Al-doped Σ5 (210)[001] symmetric tilt grain boundary in fcc Cu, segregant areal density 1.17 nm^-2 by PBEsol (remark: the same calculation in r2SCAN missed its lab check) → segregation energy at the most stable site, relative to the most stable site in bulk Cu (negative = bound) -0.20 eV
a-HfO2 with 6.7 F/nm², reaction Hf(Me2amd)* + 3 F* → Hf vacancy + HfF3(Me2amd)(g) (Me2amd = N,N'-dimethylacetamidinate) at a top Hf atom (originally bonded to 5 F and 1 O), surface unit cell of 1.19 nm² by rev-vdW-DF2//r2SCAN+rVV10 (remark: not checked against measurements; one patch of a glass that a learned potential made; the surface is metastable, as it has a lower form) → etch product desorption energy 3.59 eV
1L α-In2Se3, at +1% biaxial strain, uniform polarization reversal at fixed lattice, starting with the fourfold metal below and sixfold above, s is the path length over all atoms by r2SCAN+rVV10 (remark: not checked against measurements) → energy relative to the start at s = 1.9 Å 42.0 meV per 5-atom cell, energy relative to the start at s = 2.31 Å 36.4 meV per 5-atom cell, energy relative to the start at s = 2.56 Å 36.8 meV per 5-atom cell
polar orthorhombic (Pca21) HfO2 with La on 12.5% of the cation sites and W on 6.25% of the cation sites, zero pressure, one Hf26La4W2O64 SQS by HSE06 (remark: not checked against measurements) → unit-cell dimension a 5.351 Å, unit-cell parameter b 5.115 Å, c lattice parameter 5.139 Å
gaseous TaF5(C2H4)⁻, doublet, anion of: (ethylene)pentafluorotantalum by ωB97X-D3(BJ) → q_Hirshfeld(Ta) 0.66 e, lowest Hirshfeld (stockholder) charge at any one fluorine centre -0.32 e, highest Hirshfeld charge on any F atom -0.27 e, Hirshfeld charge of the ethene ligand -0.18 e, Hirshfeld ρ_s(Ta) 0.38, minimum Hirshfeld atomic spin population ρ_s(F) 0.00
reaction MoH2(cyclo[C(CHCH3)CHCHCHCH])(EtCp)* → MoH2(EtCp)* + cyclo[C(CHCH3)CHCHCHCH]* on Mo(110) by rev-vdW-DF2 (remark: this method puts whole depositions too far uphill) → reaction energy with each species adsorbed separately -0.28 eV
[1-100](11-22) STGB of hcp Re by r²SCAN → largest interstitial site radius, taken to the nearest atomic centre rather than the atom's surface 2.06 Å
zinc blende Ga0.75Sc0.25N with Gd on 16.7% of the cation sites, stress-free, one quasi-random Ga28Sc12Gd8N48 cell by r²SCAN (remark: not checked against measurements) → unit-cell dimension a 4.728 Å
gold (space group Fm-3m, No. 225), freestanding 0.41-nm-thick (100)-oriented thin film, 2 atomic layers thick, [001] transport direction, T = 300 K by PBEsol + non-self-consistent spin-orbit coupling on rescaled r2SCAN geometries (remark: not checked against measurements) → ballistic conductance per width G/W at -0.2 eV relative to the Fermi level 5.29 G₀/nm, ballistic conductance per width G/W at -0.1 eV relative to the Fermi level 5.41 G₀/nm, ballistic conductance per width G/W at +0.1 eV relative to the Fermi level 5.63 G₀/nm, ballistic conductance per width G/W at +0.2 eV relative to the Fermi level 5.74 G₀/nm
gas-phase dissociative ionization e⁻ + Ru(EtCp)Me(CO) → Ru(EtCp)Me⁺ + CO + 2 e⁻ by r2SCAN-D4//ωB97X-D3(BJ) (remark: not checked against measurements) → thermochemical threshold E_th(0 K) 8.87 eV
chlorine-passivated Si(100)-2×1 surface with one chlorine atom on each dimer atom, etch step (*Si)2(*SiCl)SiCl + H2O(g) + H2O(g) → (*Si)2(*SiCl)Si(OH) + HCl(g) + H2O(g) (H2O replacing Cl, with a second H2O as the proton's relay), 1.18 nm² supercell by transition-state theory on HSE06-D3(BJ)//r2SCAN+rVV10 (remark: r2SCAN+rVV10 missed its lab check on barriers; the products lie above the transition state) → log10 of the rate constant in s⁻¹ for passage from the adsorbed state through the TS at 25 °C 8.7, log10 of the rate constant in s⁻¹ for passage from the adsorbed state through the TS at 250 °C 10.2, log10 of the rate constant in s⁻¹ for passage from the adsorbed state through the TS at 600 °C 11.1
gas-phase reaction Be(OMe)2 → Be(OMe) + OMe by a collision-limit estimate on CCSD(T)//PBE0-D3(BJ) (remark: not checked against measurements) → upper limit of log10 k∞ (k∞ in s⁻¹) at 200 °C -39.8, upper limit of log10 k∞ (k∞ in s⁻¹) at 300 °C -29.9, upper limit of log10 k∞ (k∞ in s⁻¹) at 400 °C -22.8
Al+V co-substituted ZrO2 with the tetragonal P42/nmc structure (cation-site fractions: 9.38% Al, 9.38% V), zero pressure, one Zr26Al3V3O64 SQS by r²SCAN (remark: not checked against measurements; the tetragonal cell is distorted, and is tetragonal only on average; the cell is held, and may deform if free) → ε_∞ (mean) 5.08
R-type WSe2 homobilayer midway between the AbA BcB and AbA CaC registries, under a normal load of 4 GPa, stacking sequence read from the bottom, uppercase = anion by HSE06-D3(BJ) on r2SCAN+rVV10 geometries (remark: not checked against measurements; sensitive to the layer spacing, which this method didn't relax) → generalised stacking-fault enthalpy measured from the AbA BcB registry 55.31 meV per unit cell
aqueous-phase silicon–oxygen bond cleavage by HF in hydrogen silsesquioxane modeled as the SiH(OSiH3)2–OSiH3 cluster, 1 M etchant, 3 more waters treated explicitly, associative channel by LC-ωPBE-D3(BJ)/SMD//B3LYP-D4 (remark: this method missed its lab check; in ωB97M-V/SMD it lies below a neighboring minimum, so is no barrier from that side) → G(TS2) − G(separated reactants) for H transfer at 25 °C 48.0 kJ mol⁻¹
lone Co adatom on the In-alloyed Ta(110) surface, with In in 25% of top-layer sites by transition-state theory on RPBE with r2SCAN+rVV10's prefactor (remark: not checked against measurements; functionals disagree on its spin; the added element's arrangement is assumed) → adatom hop rate per path along the easy diffusion direction at 25 °C 1.2e-09 s⁻¹, adatom hop rate per path along the easy diffusion direction at 100 °C 2.5e-05 s⁻¹, adatom hop rate per path along the easy diffusion direction at 250 °C 2.1 s⁻¹, adatom hop rate per path along the easy diffusion direction at 400 °C 1100 s⁻¹
H2S over fluorinated β-Ga2O3(010) bearing F at 2.9 nm⁻² in terminal and 8.7 nm⁻² in bridging sites, not dissociated, surface concentration 0.73E14 cm-2 by r2SCAN+rVV10 (remark: the surface is metastable, as it has a lower form) → d_min(S_ads-Ga_surf) 2.38 Å, shortest hydrogen bond donated by the adsorbate's S-H group, H···F distance 1.65 Å, largest change in S-H bond length on adsorption 0.040 Å
an O vacancy with added Cl near the interface of amorphous Al2O3 on amorphous InGaZnO4, 1.5 Å into the amorphous InGaZnO4 from interface 1 by HISS (remark: one site in one model; a nearby site is lower; a lower state of another sort isn't counted; a lower structure may be missing; not checked against measurements) → ΔE of the passivation reaction with Cl2 molecules as reference, E_F = midgap of a-InGaZnO4 (ΔE < 0 exothermic) -1.24 eV, E_reaction (passivation by HCl, −1/2 H2) at E_F = E_midgap of a-InGaZnO4, negative for exothermic -0.22 eV
gas-phase reaction Ti(vinyl)Cl3 → TiHCl3 + C2H2 by transition-state theory on PBE0-D3(BJ)//ωB97M-V (remark: not checked against measurements; the saddle lies below the separated products) → log10 of the high-pressure-limit rate constant in s⁻¹ at 200 °C -8.4, log10 of the high-pressure-limit rate constant in s⁻¹ at 300 °C -4.6, log10 of the high-pressure-limit rate constant in s⁻¹ at 400 °C -1.9
bare RuAl(110) surface, adsorbed atomic F, coverage 1.00 × 10¹⁴ cm⁻² by r2SCAN on r2SCAN+rVV10 geometries → work function with the adsorbate present 4.90 eV
amorphous phase of Al3O3N, reaction Al-O + H2O → Al-OH + H-O of one molecule with one Al-O bond, at one 1.72 Å bond picked as typical, with the attacked Al bonded to 3 O and 1 N, and the leaving O to 3 Al at angles of 109° and 144° to the bond, with the molecule beside it, before it reacts by r2SCAN+rVV10 (remark: a learned potential made the glass; other bonds change too) → q_Bader(attacked Al) 2.46 e, QTAIM charge of the leaving O atom -1.66 e, net atomic charge of the molecule's O from Bader analysis -1.44 e, Bader charge on the transferred H atom 0.64 e
anatase TiO2 with 4 Mg for Ti and 8 Ta for Ti in 12 formula units, lowest arrangement found, stress-free, space group P-1, the ideal anatase cell's axes a ≤ b, single domain at 0 K and fixed strain by PBEsol (remark: the same calculation in r2SCAN+rVV10 missed its lab check) → relative permittivity ε_r in the b direction from the D–E chord between ±1 MV/cm 24.5, P_ind along b at 1 MV/cm 2.08 μC/cm², energy-storage density W at E = 1 MV/cm (E ∥ b) 1.04 J/cm³
amorphous Si3N4 with NH2 and NH surface densities of 4.3 and 4.3 nm⁻², respectively, Cl atom (bonded to Cl, and to N of the surface) of intact adsorbed Cl2, coverage 0.86 × 10¹⁴ cm⁻² by r2SCAN ΔSCF on r2SCAN+rVV10 geometries (remark: not checked against measurements; one small patch, and a learned potential made the glass; the surface is metastable, as it has a lower form; less sure, as electrons probably drifted into a level that the hole pulls down) → Cl 2p3/2 core-electron binding energy shift (ΔCEBE) relative to Cl bound to Cl in an isolated Cl2 molecule -4.25 eV, final-state contribution ΔE_final to the Cl 2p3/2 BE shift from Cl bonded to a neighboring Cl in gaseous Cl2 -2.44 eV
amorphous SiO2 with 4.1 OH per nm², reaction O-[C8H11O2Si]* + Ru(EtCp)2 → O-Ru(EtCp)* + [C8H11O2Si]EtCp (Ru(EtCp)2 = bis(ethylcyclopentadienyl)ruthenium) at a full inhibitor layer of trimethoxy(phenyl)silane (bound by SiPh(OMe)3 + H* → SiC8H11O2* + CH4O; 2.1 per nm²), less one molecule per cell,, 1.45 nm² cell, gas at 10 Pa by transition-state theory on r2SCAN+rVV10 (remark: not checked against measurements; a higher saddle may lie on the way; from a constrained structure, not a true saddle; one patch of a glass that a learned potential made; the reference layer relaxed to a lower form; the slab has a lower form; with estimated vibrations) → log10 of the pre-exponential factor for the reaction from the adsorbed state in s⁻¹ at 250 °C 12.9, common logarithm of the forward reaction rate coefficient (per second, from the adsorbed state) at 250 °C -31.8